* N on O's site near the interface of amorphous Al2O3 on amorphous InGaZn4O7, 6.4 Å into the amorphous InGaZn4O7 from interface 1, at a site bonded to 1 Ga + 1 In + 2 Zn: HISS (remark: one site in one model; a metastable level in HSE06; the glass itself may hold the carrier; includes a wider rearrangement of the stack; the same calculation in HSE06 missed its lab check) transition level above valence band of amorphous InGaZn4O7 (+1/0) 2.55 eV